Simulation summary

amorphous Ga2O3, O atom (bonded to 3 Ga; 3.94 Å from the defect) at an O vacancy (charge 0; the missing O was bonded to 3 Ga; nearest metals Ga at 1.5 Å, Ga at 1.7 Å, Ga at 2.0 Å, Ga at 2.8 Å and Ga at 3.1 Å) by DFT (r2SCAN) (remark: not checked against measurements; a learned potential made the glass; with the core hole its sign may differ) -> initial-state O 1s binding-energy shift (relative to its element's mean in the defect-free film) -0.11 eV, initial-state O 1s binding-energy shift (relative to the same atom without the defect) 0.08 eV
amorphous In-Ga-Zn oxide (In:Ga:Zn = 5:1:3), O atom (bonded to 4 In; 2.93 Å from the defect) at an O vacancy holding one H (charge +1; as H on metal; the missing O was bonded to 3 In and 1 Zn; nearest metals In at 2.0 Å, In at 2.2 Å, Zn at 2.2 Å, In at 2.7 Å and In at 3.5 Å) by DFT (r2SCAN) (remark: not checked against measurements; a learned potential made the glass; without the cell's charged background, about 0.2 eV higher per unit of positive charge; with the core hole its sign may differ) -> initial-state O 1s binding-energy shift (relative to its element's mean in the defect-free film) 0.17 eV, initial-state O 1s binding-energy shift (relative to the same atom without the defect) 0.04 eV
a-InGaZnO$_{4}$ (low density, 4.75 g/cc), O atom (bonded to 2 In and 2 Zn; 3.51 Å from the defect) at an O vacancy (charge 0; the missing O was bonded to 3 In and 1 Ga; nearest metals In at 2.0 Å, Ga at 2.0 Å, In at 2.2 Å, In at 2.5 Å and Zn at 3.5 Å) by DFT (r2SCAN) (remark: not checked against measurements; a learned potential made the glass; with the core hole its sign may differ) -> initial-state O 1s binding-energy shift (relative to its element's mean in the defect-free film) 0.46 eV, initial-state O 1s binding-energy shift (relative to the same atom without the defect) -0.06 eV
a-InGaZnO (In:Ga:Zn = 3:1:1), O atom (bonded to 1 In and 3 Zn; 2.96 Å from the defect) at an O vacancy holding one H (charge -1; as H on metal; the missing O was bonded to 2 In and 2 Zn; nearest metals Zn at 2.0 Å, In at 2.3 Å, In at 2.4 Å, Ga at 2.5 Å and Zn at 2.6 Å) by DFT (r2SCAN) (remark: not checked against measurements; a learned potential made the glass; it may ionize in a larger cell; metals trap two of the electrons, and in HSE06 such forms are almost never as stable as charge +1; without the cell's charged background, about 0.2 eV higher per unit of positive charge; with the core hole its sign may differ) -> initial-state O 1s binding-energy shift (relative to its element's mean in the defect-free film) 0.13 eV, initial-state O 1s binding-energy shift (relative to the same atom without the defect) 0.25 eV
indium gallium oxide (amorphous, 2 In per 1 Ga), O atom (bonded to 3 In and 1 Ga; 2.99 Å from the defect) at an O vacancy (charge +2; the missing O was bonded to 2 In and 2 Ga; nearest metals Ga at 2.2 Å, In at 2.6 Å, In at 2.7 Å, Ga at 2.7 Å and Ga at 3.4 Å) by DFT (r2SCAN) (remark: not checked against measurements; a learned potential made the glass; without the cell's charged background, about 0.2 eV higher per unit of positive charge; with the core hole its sign may differ) -> initial-state O 1s binding-energy shift (relative to its element's mean in the defect-free film) 0.16 eV, initial-state O 1s binding-energy shift (relative to the same atom without the defect) 0.16 eV
a-InGaZnO (In:Ga:Zn = 4:1:1), O atom (bonded to 3 In and 1 Ga; to 2 In and 1 Ga without the defect; 3.08 Å from the defect) at an O vacancy holding one H (charge +1; as H on metal; the missing O was bonded to 2 In and 1 Ga; nearest metals In at 2.0 Å, In at 2.2 Å, Ga at 2.9 Å, In at 3.3 Å and In at 3.9 Å) by DFT (r2SCAN) (remark: not checked against measurements; a learned potential made the glass; includes a lasting rearrangement of the glass; without the cell's charged background, about 0.2 eV higher per unit of positive charge; with the core hole its sign may differ) -> initial-state O 1s binding-energy shift (relative to its element's mean in the defect-free film) 0.29 eV, initial-state O 1s binding-energy shift (relative to the same atom without the defect) 0.14 eV
a-InGaZnO (In:Ga:Zn = 2:1:1), O atom (bonded to 2 In, 1 Ga and 1 Zn; to 2 In and 1 Ga without the defect; 3.91 Å from the defect) at an O vacancy (charge +2; the missing O was bonded to 3 In and 1 Zn; nearest metals In at 2.2 Å, In at 2.6 Å, Zn at 2.7 Å, In at 2.7 Å and In at 3.3 Å) by DFT (r2SCAN) (remark: not checked against measurements; a learned potential made the glass; includes a lasting rearrangement of the glass; without the cell's charged background, about 0.2 eV higher per unit of positive charge; with the core hole its sign may differ) -> initial-state O 1s binding-energy shift (relative to its element's mean in the defect-free film) 0.23 eV, initial-state O 1s binding-energy shift (relative to the same atom without the defect) 0.21 eV
a-InGaZnO (In:Ga:Zn = 3:1:2), O atom (bonded to 2 In and 1 Zn; 2.95 Å from the defect) at interstitial H (charge -1; as H on metal; nearest metals Zn at 1.8 Å, In at 1.9 Å, Zn at 2.5 Å, In at 2.7 Å and Ga at 3.3 Å) by DFT (r2SCAN) (remark: not checked against measurements; a learned potential made the glass; usually not the lowest form at this charge; includes a lasting rearrangement of the glass; without the cell's charged background, about 0.2 eV higher per unit of positive charge; with the core hole its sign may differ) -> initial-state O 1s binding-energy shift (relative to its element's mean in the defect-free film) -0.24 eV, initial-state O 1s binding-energy shift (relative to the same atom without the defect) 0.08 eV
indium gallium oxide (amorphous, 1 In per 1 Ga), O atom (neighbours In at 2.14 Å (which has 6 O), In at 2.17 Å (6 O), In at 2.21 Å (5 O), In at 2.22 Å (5 O); 3.46 Å from the defect) at an O vacancy holding one H (charge +1; as H on metal; the missing O was bonded to 4 In; nearest metals In at 2.2 Å, In at 2.3 Å, In at 2.4 Å, In at 2.5 Å and In at 3.7 Å) by DFT (r2SCAN) (remark: not checked against measurements; a learned potential made the glass; without the cell's charged background, about 0.2 eV higher per unit of positive charge; with the core hole its sign may differ) -> initial-state O 1s binding-energy shift (relative to its element's mean in the defect-free film) 0.45 eV, initial-state O 1s binding-energy shift (relative to the same atom without the defect) 0.70 eV
a-InGaZnO (In:Ga:Zn = 1:1:2), O atom (bonded to 2 In and 2 Zn; 3.20 Å from the defect) at an O vacancy holding one H (charge +1; as H on metal; the missing O was bonded to 2 In and 2 Zn; nearest metals In at 1.9 Å, Zn at 2.5 Å, In at 2.6 Å, Zn at 3.0 Å and Zn at 3.4 Å) by DFT (r2SCAN) (remark: not checked against measurements; a learned potential made the glass; without the cell's charged background, about 0.2 eV higher per unit of positive charge; with the core hole its sign may differ) -> initial-state O 1s binding-energy shift (relative to its element's mean in the defect-free film) 0.29 eV, initial-state O 1s binding-energy shift (relative to the same atom without the defect) 0.10 eV
indium gallium oxide (amorphous, 1 In per 2 Ga), O atom (bonded to 3 Ga; 3.99 Å from the defect) at interstitial H (charge -1; as a hydroxyl; nearest metals Ga at 2.4 Å, In at 2.5 Å, In at 2.8 Å, Ga at 2.9 Å and Ga at 3.0 Å) by DFT (r2SCAN) (remark: not checked against measurements; a learned potential made the glass; it may ionize in a larger cell; metals trap two of the electrons, and in HSE06 such forms are almost never as stable as charge +1; without the cell's charged background, about 0.2 eV higher per unit of positive charge; with the core hole its sign may differ) -> initial-state O 1s binding-energy shift (relative to its element's mean in the defect-free film) 0.57 eV, initial-state O 1s binding-energy shift (relative to the same atom without the defect) 0.00 eV
a-InGaZnO (In:Ga:Zn = 3:2:1), O atom (bonded to 3 In; 3.96 Å from the defect) at interstitial H (charge +1; as a hydroxyl; nearest metals In at 2.5 Å, In at 2.7 Å, In at 2.7 Å, In at 2.9 Å and Ga at 2.9 Å) by DFT (r2SCAN) (remark: not checked against measurements; a learned potential made the glass; without the cell's charged background, about 0.2 eV higher per unit of positive charge; with the core hole its sign may differ) -> initial-state O 1s binding-energy shift (relative to its element's mean in the defect-free film) 0.20 eV, initial-state O 1s binding-energy shift (relative to the same atom without the defect) 0.23 eV
amorphous In-Ga-Zn oxide (In:Ga:Zn = 2:2:1), O atom (bonded to 1 In and 2 Ga; 2.40 Å from the defect) at interstitial H (charge +1; as a hydroxyl; nearest metals Ga at 2.4 Å, In at 2.6 Å, In at 2.7 Å, In at 3.0 Å and Ga at 3.3 Å) by DFT (r2SCAN) (remark: not checked against measurements; a learned potential made the glass; includes a lasting rearrangement of the glass; without the cell's charged background, about 0.2 eV higher per unit of positive charge; with the core hole its sign may differ) -> initial-state O 1s binding-energy shift (relative to its element's mean in the defect-free film) -0.25 eV, initial-state O 1s binding-energy shift (relative to the same atom without the defect) -0.13 eV
a-InGaZnO (In:Ga:Zn = 2:1:2), O atom (bonded to 2 In and 2 Zn; to 1 In and 2 Zn without the defect; 3.71 Å from the defect) at interstitial H (charge -1; as a hydroxyl; nearest metals Zn at 2.6 Å, In at 2.7 Å, In at 2.7 Å, In at 2.8 Å and Zn at 3.0 Å) by DFT (r2SCAN) (remark: not checked against measurements; a learned potential made the glass; metals trap two of the electrons, and in HSE06 such forms are almost never as stable as charge +1; includes a lasting rearrangement of the glass; without the cell's charged background, about 0.2 eV higher per unit of positive charge; with the core hole its sign may differ) -> initial-state O 1s binding-energy shift (relative to its element's mean in the defect-free film) -0.70 eV, initial-state O 1s binding-energy shift (relative to the same atom without the defect) -0.13 eV
a-InGaZnO (In:Ga:Zn = 4:2:3), O atom (bonded to 3 In and 1 Ga; 3.40 Å from the defect) at an O vacancy holding one H (charge -1; as H on metal; the missing O was bonded to 1 In, 1 Ga and 2 Zn; nearest metals In at 1.4 Å, In at 2.1 Å, In at 2.1 Å, Zn at 3.0 Å and Ga at 3.4 Å) by DFT (r2SCAN) (remark: not checked against measurements; a learned potential made the glass; metals trap two of the electrons, and in HSE06 such forms are almost never as stable as charge +1; without the cell's charged background, about 0.2 eV higher per unit of positive charge; with the core hole its sign may differ) -> initial-state O 1s binding-energy shift (relative to its element's mean in the defect-free film) 0.27 eV, initial-state O 1s binding-energy shift (relative to the same atom without the defect) -0.13 eV
amorphous In-Ga-Zn oxide (In:Ga:Zn = 1:3:2), O atom (neighbours Ga at 1.86 Å (which has 4 O), Zn at 1.97 Å (4 O), In at 2.14 Å (5 O); 2.59 Å from the defect) at an O vacancy holding two H (charge 0; as two H on metals; the missing O was bonded to 1 In, 1 Ga and 2 Zn; nearest metals Zn at 1.7 Å, Ga at 1.9 Å, Zn at 2.3 Å, In at 2.4 Å and Zn at 3.5 Å) by DFT (r2SCAN) (remark: not checked against measurements; a learned potential made the glass; with the core hole its sign may differ) -> initial-state O 1s binding-energy shift (relative to its element's mean in the defect-free film) -0.03 eV, initial-state O 1s binding-energy shift (relative to the same atom without the defect) 0.42 eV
a-InGaZnO (In:Ga:Zn = 2:1:3), O atom (bonded to 3 In and 1 Zn; 3.60 Å from the defect) at interstitial H (charge -1; as H on metal; nearest metals Zn at 1.6 Å, Zn at 1.7 Å, In at 2.9 Å, In at 3.1 Å and Zn at 3.3 Å) by DFT (r2SCAN) (remark: not checked against measurements; a learned potential made the glass; usually not the lowest form at this charge; without the cell's charged background, about 0.2 eV higher per unit of positive charge; with the core hole its sign may differ) -> initial-state O 1s binding-energy shift (relative to its element's mean in the defect-free film) 0.20 eV, initial-state O 1s binding-energy shift (relative to the same atom without the defect) -0.03 eV
a-InGaZnO (In:Ga:Zn = 1:4:1), O atom (bonded to 1 In and 2 Ga; 3.11 Å from the defect) at an O vacancy holding one H (charge -1; as H on metal; the missing O was bonded to 1 In and 2 Ga; nearest metals Ga at 1.7 Å, In at 1.8 Å, Ga at 2.3 Å, Ga at 3.2 Å and Ga at 3.3 Å) by DFT (r2SCAN) (remark: not checked against measurements; a learned potential made the glass; metals trap two of the electrons, and in HSE06 such forms are almost never as stable as charge +1; without the cell's charged background, about 0.2 eV higher per unit of positive charge; with the core hole its sign may differ) -> initial-state O 1s binding-energy shift (relative to its element's mean in the defect-free film) -0.56 eV, initial-state O 1s binding-energy shift (relative to the same atom without the defect) -0.11 eV
a-InGaZnO (In:Ga:Zn = 10:1:1), O atom (bonded to 4 In; 3.52 Å from the defect) at an O vacancy holding two H (charge +2; as one H on metal and a hydroxyl; the missing O was bonded to 4 In; nearest metals In at 2.1 Å, In at 2.2 Å, In at 2.3 Å, In at 2.3 Å and In at 3.4 Å) by DFT (r2SCAN) (remark: not checked against measurements; a learned potential made the glass; without the cell's charged background, about 0.2 eV higher per unit of positive charge; with the core hole its sign may differ) -> initial-state O 1s binding-energy shift (relative to its element's mean in the defect-free film) 0.15 eV, initial-state O 1s binding-energy shift (relative to the same atom without the defect) 0.11 eV
amorphous In-Ga-Zn oxide (In:Ga:Zn = 2:3:1), O atom (bonded to 1 In, 1 Ga and 2 Zn; 3.64 Å from the defect) at an O vacancy (charge +2; the missing O was bonded to 2 Ga and 1 Zn; nearest metals Zn at 1.6 Å, Ga at 2.4 Å, Ga at 2.7 Å, Zn at 3.5 Å and Ga at 3.5 Å) by DFT (r2SCAN) (remark: not checked against measurements; a learned potential made the glass; without the cell's charged background, about 0.2 eV higher per unit of positive charge; with the core hole its sign may differ) -> initial-state O 1s binding-energy shift (relative to its element's mean in the defect-free film) -0.38 eV, initial-state O 1s binding-energy shift (relative to the same atom without the defect) -0.39 eV
amorphous In2O3, O atom (bonded to 4 In; 3.02 Å from the defect) at an O vacancy (charge 0; the missing O was bonded to 3 In; nearest metals In at 1.5 Å, In at 1.8 Å, In at 3.0 Å, In at 3.6 Å and In at 3.7 Å) by DFT (r2SCAN) (remark: not checked against measurements; a learned potential made the glass; with the core hole its sign may differ) -> initial-state O 1s binding-energy shift (relative to its element's mean in the defect-free film) -0.08 eV, initial-state O 1s binding-energy shift (relative to the same atom without the defect) -0.04 eV
amorphous In-Zn oxide (In:Zn = 1:1), O atom (bonded to 3 In and 1 Zn; 3.61 Å from the defect) at an O vacancy holding two H (charge 0; as two H on metals; the missing O was bonded to 2 In and 1 Zn; nearest metals Zn at 1.9 Å, In at 2.0 Å, In at 2.1 Å, In at 3.1 Å and In at 3.4 Å) by DFT (r2SCAN) (remark: not checked against measurements; a learned potential made the glass; includes a lasting rearrangement of the glass; with the core hole its sign may differ) -> initial-state O 1s binding-energy shift (relative to its element's mean in the defect-free film) -0.06 eV, initial-state O 1s binding-energy shift (relative to the same atom without the defect) 0.02 eV
amorphous Ga-Zn oxide (Ga:Zn = 1:5), O atom (bonded to 4 Zn; 3.06 Å from the defect) at interstitial H (charge -1; as a hydroxyl; nearest metals Zn at 2.2 Å, Ga at 2.3 Å, Zn at 2.5 Å, Zn at 2.6 Å and Zn at 2.7 Å) by DFT (r2SCAN) (remark: not checked against measurements; a learned potential made the glass; metals trap two of the electrons, and in HSE06 such forms are almost never as stable as charge +1; includes a lasting rearrangement of the glass; without the cell's charged background, about 0.2 eV higher per unit of positive charge; with the core hole its sign may differ) -> initial-state O 1s binding-energy shift (relative to its element's mean in the defect-free film) -0.16 eV, initial-state O 1s binding-energy shift (relative to the same atom without the defect) -0.14 eV
a-InGaZnO (In:Ga:Zn = 5:1:6), O atom (bonded to 4 Zn; 3.72 Å from the defect) at interstitial H (charge +1; as a hydroxyl; nearest metals Zn at 2.5 Å, Zn at 2.6 Å, In at 2.7 Å, In at 3.0 Å and Zn at 3.3 Å) by DFT (r2SCAN) (remark: not checked against measurements; a learned potential made the glass; without the cell's charged background, about 0.2 eV higher per unit of positive charge; with the core hole its sign may differ) -> initial-state O 1s binding-energy shift (relative to its element's mean in the defect-free film) 0.21 eV, initial-state O 1s binding-energy shift (relative to the same atom without the defect) 0.55 eV
indium zinc oxide (amorphous, 1 In per 3 Zn), O atom (bonded to 2 In and 2 Zn; 3.02 Å from the defect) at an O vacancy (charge 0; the missing O was bonded to 2 In and 2 Zn; nearest metals In at 1.7 Å, Zn at 2.3 Å, In at 2.5 Å, Zn at 2.6 Å and Zn at 3.1 Å) by DFT (r2SCAN) (remark: not checked against measurements; a learned potential made the glass; it may ionize in a larger cell; includes a lasting rearrangement of the glass; with the core hole its sign may differ) -> initial-state O 1s binding-energy shift (relative to its element's mean in the defect-free film) 0.23 eV, initial-state O 1s binding-energy shift (relative to the same atom without the defect) -0.06 eV
gallium zinc oxide (amorphous, 1 Ga per 2 Zn), O atom (bonded to 3 Zn; 2.95 Å from the defect) at interstitial H (charge -1; as a hydroxyl; nearest metals Zn at 2.4 Å, Ga at 2.4 Å, Zn at 2.4 Å, Zn at 2.7 Å and Zn at 2.7 Å) by DFT (r2SCAN) (remark: not checked against measurements; a learned potential made the glass; metals trap two of the electrons, and in HSE06 such forms are almost never as stable as charge +1; without the cell's charged background, about 0.2 eV higher per unit of positive charge; with the core hole its sign may differ) -> initial-state O 1s binding-energy shift (relative to its element's mean in the defect-free film) -0.73 eV, initial-state O 1s binding-energy shift (relative to the same atom without the defect) -0.20 eV
amorphous In-Ga oxide (In:Ga = 1:5), O atom (bonded to 1 In and 2 Ga; 3.47 Å from the defect) at interstitial H (charge -1; as a hydroxyl; nearest metals Ga at 2.4 Å, Ga at 2.4 Å, In at 2.5 Å, In at 2.6 Å and Ga at 3.0 Å) by DFT (r2SCAN) (remark: not checked against measurements; a learned potential made the glass; metals trap two of the electrons, and in HSE06 such forms are almost never as stable as charge +1; without the cell's charged background, about 0.2 eV higher per unit of positive charge; with the core hole its sign may differ) -> initial-state O 1s binding-energy shift (relative to its element's mean in the defect-free film) -0.31 eV, initial-state O 1s binding-energy shift (relative to the same atom without the defect) -0.16 eV